[PBEsol on r2SCAN geometries] CHf in Fm3̄m, #225, solute Rh atoms, chemical potentials bounded by the elemental phases or spontaneous vacancy formation, competing compounds not considered (remark: the same calculation in r2SCAN missed its lab check; this route is in doubt): Hf-rich equilibrium activation enthalpy of diffusion via V_Hf, with its most stable site as the zero of energy = 11.20 eV, equilibrium activation energy for diffusion by the Hf vacancy mechanism, relative to its most stable site (C-rich limit) = 9.98 eV
[PBEsol on r2SCAN geometries] HfN in Fm3̄m, #225, solute Cd atoms, chemical potentials bounded by the elemental phases or spontaneous vacancy formation, competing compounds not considered (remark: the same calculation in r2SCAN missed its lab check): Hf-rich equilibrium activation enthalpy of diffusion via V_Hf, with its most stable site as the zero of energy = 6.23 eV, equilibrium activation energy for diffusion by the N vacancy mechanism, relative to its most stable site (Hf-rich limit) = 5.49 eV, equilibrium activation energy for diffusion by the Hf vacancy mechanism, relative to its most stable site (N-rich limit) = 4.33 eV, N-rich equilibrium activation enthalpy of diffusion via V_N, with its most stable site as the zero of energy = 11.18 eV